DFT results

With PBE+D3(BJ), we obtain for ordered Sb2Se1.5Te1.5 (space group #31) a bulk elastic modulus of 32 GPa.
With PBEsol, we obtain for the alpha-LiFeO2-type lithium indium oxide (1 0 0) surface (8.7 Å film) an ionisation energy of 5.57 eV.
Calculations on the alpha′-CoFe (1 1 0) surface (6.0 Å film) with SevenNet-0 (machine-learned potential) yield a specific surface energy of 2.10 J/m².
With PBEsol, we obtain for C6GePb2Si3 (space group #157) a polycrystalline longitudinal sound velocity of 6.842 km/s, an aggregate shear-wave velocity V_S of 4.131 km/s and a Debye temperature from elastic constants of 579.6 K.
Calculations on the Si_Al defect (site 3 of 7) in Al11NiTi4 (space group #99) (9.09% Si) with r2SCAN yield a N(E) within ~0.4 eV of E_F of 0.431 states/eV per atom, a spin polarization near E_F of -4.89 %, a net spin magnetic moment per cell of 0.562 μ_B and a maximum local spin moment of 0.276 μ_B.
With LDA, we obtain for the (100) surface of Na2Au3 (space group Immm) (9.5 Å film) (remark: doubtful: it includes the strain energy of another functional's geometry) a specific surface energy of 0.77 J/m².
With MACE-MPA-0 (machine-learned potential), we obtain for Ta3Si5Ge (space group C2) a formation energy from the elements of -0.43 eV atom⁻¹.
With LDA, we obtain for a (110)-cut slab of copper (Cu) (about 10 Å thick) (remark: doubtful) a N(E) within ~0.2 eV of E_F of 0.311 states/eV per atom.